Calculated properties

Task: estimate the HSE03 result for YTiPt6 [P4/mmm].
Answer: volume 16.0 Å³ per atom